Simulation summary

FeHfSn (No. 189); r²SCAN; energy of formation -0.18 eV per atom
CsF5Ge (No. 74); r²SCAN; electrons per atom (filled shells, Cs 5p) 6.0; band centre from the valence band top (filled shells, Cs 5p) -3.83 eV; electrons per atom (filled shells, Ge 4s) 0.5; band centre from the valence band top (filled shells, Ge 4s) -6.79 eV; electrons per atom (filled shells, Ge 4p) 0.7; band centre from the valence band top (filled shells, Ge 4p) -3.78 eV
La3AgSnSe7 (P63); r2SCAN+rVV10; mean Bader basin volume (Ag) 19.9 Å³; mean Bader basin volume (La) 21.8 Å³; mean Bader basin volume (Sn) 18.8 Å³; mean Bader basin volume (Se) 30.6 Å³
potassium Kurrol's salt (KO3P) (No. 14); r²SCAN; gap slope with pressure 109 meV/GPa; calculated gap slope with log volume -3.06 eV; calculated least direct gap slope with log volume -3.06 eV; hydrostatic bulk modulus 28.1 GPa
Y2Rh5Zn2In (P4/mbm); r²SCAN; field gradient Vzz (Y) -4.10 ×10²¹ V/m²; field gradient's asymmetry (Y) 0.21; field gradient Vzz (Zn) -5.02 ×10²¹ V/m²; field gradient's asymmetry (Zn) 0.37; quadrupole coupling size (Zn) 14.8 MHz; highest NQR line (Zn) 4.33 MHz
Br9Cd2Cs3Pu (No. 164); r2SCAN+U; volume 36.9 Å³ per atom
K2MoO4 (C2/m); r²SCAN; elastic constant (C11) 63.0 GPa; elastic constant (C12) 20.6 GPa; elastic constant (C13) 21.1 GPa; elastic constant (C22) 50.8 GPa; elastic constant (C23) 14.4 GPa; elastic constant (C33) 75.4 GPa
CaGa2Sr3 (No. 71); r²SCAN; shear modulus 10.8 GPa; Young's modulus 28.0 GPa; Poisson ratio 0.29; density 3.41 g/cm³; hydrostatic bulk modulus 21.9 GPa; universal anisotropy index 0.27
GeTe2Y3 (No. 12); r2SCAN+rVV10; mean Bader charge (Y) 1.71 e; mean Bader charge (Ge) -2.20 e; mean Bader charge (Te) -1.46 e
Hf2NiPd3 (No. 99); r²SCAN; energy of formation -0.69 eV per atom
Sr2Pt4Bi3Sb (P-4m2); r2SCAN+rVV10; resistivity times mean free path along worst axis 60.8 ×10⁻¹⁶ Ω m²
Ba2GeSe2S2 (P21/m); r2SCAN+rVV10 shifted to the HSE06 gap; refractive index at long wavelengths 2.32; electronic permittivity 5.39; refractive index at 589 nm 2.46; birefringence at long wavelengths 0.070; birefringence at 589 nm 0.140; onset of direct absorption at 1 per μm 2.73 eV
ZrNiRhPt (Pmmm); r²SCAN; site moments (Zr) -0.07 μB; site moments (Ni) 0.52 μB; site moments (Rh) 0.20 μB; site moments (Pt) 0.10 μB
AuTeBr8 (P-1); r2SCAN+rVV10; shear modulus 5.7 GPa; Young's modulus 14.8 GPa; Poisson ratio 0.30; density 4.92 g/cm³; hydrostatic bulk modulus 12.3 GPa; universal anisotropy index 1.1
Ca2CoO6V (No. 11); r2SCAN+U shifted to the HSE06 gap; refractive index at long wavelengths 2.52; electronic permittivity 6.36; refractive index at 589 nm 2.78; birefringence at long wavelengths 0.129; birefringence at 589 nm 0.212; onset of direct absorption at 1 per μm 2.76 eV
RhRuSi2Sr2 (No. 115); r²SCAN; states at the Fermi level 0.41 per eV per atom